DFT results

- gas-phase dissociative electron attachment e⁻ + Ti(NMe2)3(SMe) → Ti(NMe2)3⁻ + SMe: r²SCAN-D4//ωB97X-D3(BJ) (remark: not checked against measurements; a ground state's spin is unsure) 0 K thermochemical limit for the reaction 3.45 eV
- α-cristobalite SiO2(101) with a single-silanol density of 4.9 nm⁻², reaction Sn-O-H* + GaMe3 → Sn-O-GaMe2* + CH4 (next cycle's ligand exchange; following O-H* + SnCl4 → O-SnCl3* + HCl and then O-SnCl3* + H2O → O-SnCl2(OH)* + HCl and then O-SnCl2(OH)* + H2O → O-SnCl(OH)2* + HCl and then O-SnCl(OH)2* + H2O → O-Sn(OH)3* + HCl; the grafted Sn is bonded to one O and one OH of the surface), simulation cell of area 1.63 nm²: r²SCAN+rVV10 (remark: this method missed its lab check on barriers; the starting surface has a lower form) E(TS) − E(adsorbed reactants) 0.76 eV, ETS relative to the separated reactants -0.24 eV, reverse activation barrier Ea,r with respect to the adsorbed products 1.67 eV, overall energy barrier including desorption (largest rise from any state to a subsequent one) 0.76 eV